rev-vdW-DF2//r2SCAN+rVV10 run on a-SiO2 with an OH site density of 4.1 sites/nm², reaction O-H* + HfCp2Cl2 → O-Hf(C5H5)Cl2* + CpH (HfCp2Cl2 = dichlorobis(cyclopentadienyl)hafnium) at a full inhibitor layer of (dimethylamino)trimethylsilane (bound by SiMe3(NMe2) + H* → SiC3H9* + C2H7N; 2.8 per nm²), 1.45 nm² supercell (remark: not checked against measurements; a spectator ligand has slipped on or left its metal; one patch of a glass that a learned potential made; the slab has a lower form) finished: final-state energy with products adsorbed, relative to reactants at infinite separation = 3.06 eV
optB88-vdW//rev-vdW-DF2 run on the reaction Ru(CH2CHCHCH2)* → Ru(CH2CHCHCH)* + H* on Ru(0001) precovered with 11.8 O per nm², 1.02 nm² cell (remark: this method puts whole depositions too far uphill) finished: reaction energy relative to isolated adsorbed species, without coadsorbate interactions = 0.88 eV
r2SCAN+rVV10//rev-vdW-DF2 run on the reaction BH2OC(CH3)(CHC(CH3)(O))* → BHOC(CH3)(CHC(CH3)(O))* + H* on Mo(111) (remark: not checked against measurements) finished: reaction energy relative to isolated adsorbed species, without coadsorbate interactions = -0.50 eV
r2SCAN+rVV10//rev-vdW-DF2 run on the reaction CHCCHC* → CCHC* + CH* on Rh(111) (remark: not checked against measurements; the slab's lower magnetic state isn't used) finished: reaction energy relative to isolated adsorbed species, without coadsorbate interactions = 0.02 eV
optB88-vdW//rev-vdW-DF2 run on reaction TiCpCl3* + SiI3* → TiCpCl2* + SiClI3* on Si-terminated TiSi(210) (axes b < c < a) (remark: this method puts whole depositions too far uphill; an adsorbate has partly split) finished: reaction energy relative to isolated adsorbed species, without coadsorbate interactions = 0.21 eV